According to transition-state theory on optB88-vdW//r²SCAN+rVV10, the reaction [C2H3O2]* + MoOF4 → F* + [C2H3O2]MoOF3 at a full inhibitor layer of acetic acid (bound by AcOH + OH* → C2H3O2* + H2O; 3.4 per nm²), less one molecule per cell, on OH-terminated amorphous SiO<sub>2</sub> (4.1 OH nm⁻²) (cell footprint 1.45 nm², gas pressure set to 10 Pa) (remark: not checked against measurements; one patch of a glass that a learned potential made; the slab has a lower form; with estimated vibrations) has an Arrhenius activation energy of the gaseous product's desorption step, 400 °C of 1.02 eV and a log10 k<sub>des</sub> (k<sub>des</sub> in s⁻¹) for the gaseous product at 400 °C of 11.7.